Calculated properties

formula; symmetry; system; functional; result
In2GaP3; P3m1; -; GGA-PBEsol; theoretical min. direct gap 0.431 eV
ordered InSe₀.₅S₀.₅; R3m, rhombohedral; +2.25% shear deformation between [11̄00] and [0001]; HSE06@PBE; theoretical E_g 0.93 eV